Computed values

At the r2SCAN meta-GGA level, O6PdScTe [P4_2nm, no. 102] shows an energy of formation of -1.65 eV per atom.

According to r²SCAN+rVV10, Ba2AuSi [R3m] has an energy of formation of -0.56 eV per atom.

At the r2SCAN meta-GGA level, BiCaFeLaO6 [Pc, no. 7] shows an energy of formation of -2.32 eV per atom.

At the r²SCAN+rVV10 level, a substitutionally disordered alloy of Mg0.133Ge0.867Te [R3m, no. 160] shows an energy of formation of -0.16 eV per atom.